Calculated properties

When Ti3SnO8 in Immm is calculated with BSE on r2SCAN, the linear dichroism of the O K edge is 2.42 Mb and the depth of the O K edge's first peak under the conduction band by the Bethe-Salpeter equation is 0.4 eV.
When Br1 K3 O2 in P4/mmm, tetragonal is calculated with BSE on r2SCAN, the linear dichroism of the O K edge is 16.36 Mb and the depth of the O K edge's first peak under the conduction band by the Bethe-Salpeter equation is 3.0 eV.